DFT results

r2SCAN+rVV10 predicts that orthorhombic NbCo2As3 in #62 has a magnetic moment of 0.0 μB/atom. r2SCAN gives trigonal KCaCl3F18 in #143 a magnetic moment of 0.0 μB/atom. r2SCAN+rVV10 predicts that Mo5NiP2 in Fmmm has a magnetic moment of 0.0 μB/atom. r2SCAN gives monoclinic Ag2RhHfO5 in #11 a magnetic moment of 0.0 μB/atom. r2SCAN predicts that trigonal Ni2Cu in #164 has a magnetic moment of 0.4 μB/atom. r2SCAN predicts that tetragonal RuAl2Si in #129 has a magnetic moment of 0.0 μB/atom. r2SCAN+rVV10 predicts that cubic Mn2TiGe in #225 has a magnetic moment of 1.2 μB/atom. r2SCAN predicts that hexagonal ScCoGa in #189 has a magnetic moment of 0.0 μB/atom.